compound; space group; system; functional; result
MoSSe; P3m1; +1% biaxial strain in the (0001) plane, other dimensions held; PBE+D3(BJ); "total energy per atom referenced to zero strain 2.608 meV atom⁻¹; mean in-plane stress (negative in compression) 2.453 GPa"
gamma-TaNO; -; -1% uniaxial strain along [010]; SevenNet-0 (machine-learned potential); "total energy per atom referenced to zero strain 1.010 meV atom⁻¹; tension-positive uniaxial stress -2.325 GPa"
LaBiAl2O6; P42/mcm; +1.5% uniaxial strain along [100]; PBEsol; "total energy per atom referenced to zero strain 2.092 meV atom⁻¹; tension-positive uniaxial stress 4.381 GPa"
SnCdCu2O4; C2/m; +1% biaxial strain in the (001) plane; PBEsol; "total energy per atom referenced to zero strain 1.677 meV atom⁻¹; mean in-plane stress (negative in compression) 2.217 GPa"